ωB97M-V/SMD//B3LYP-D4 with no outer waters predicts that [Hg(SO4)(OH)(H2O)2]- (solvent: water) (distorted seesaw, singlet, ligand bound by 1 sulfuryl O; ligand, in any protonation state: sulfate) has a Wiberg bond order between Hg and the ligand's sulfuryl O of 0.32 and a Wiberg index W_Hg–OH of 0.48.